According to r2SCAN meta-GGA, oxygen-site sulfur (S<sub>O</sub>) (next to 2 Ti) in NbO<sub>9</sub>Sr<sub>3</sub>Ti<sub>2</sub> (P-3m1, trigonal) (substituted fraction x = 1/27) has an a-axis lattice constant of 5.629 angstrom, a c of 6.906 angstrom, an average nearest-neighbor distance at the 2-coordinate dopant site of 2.301 angstrom and a ΔV/V (per-atom volumes) of 2.786 %.
According to DFT (PBEsol), Nb substituting for Ta in TaMoSi2C4 (P3m1) (1 in 4) has an a-axis lattice constant of 3.132 angstrom, a c of 11.02 angstrom, an average nearest-neighbor distance at the 4-coordinate dopant site of 2.086 angstrom and a ΔV/V (per-atom volumes) of -0.064 %.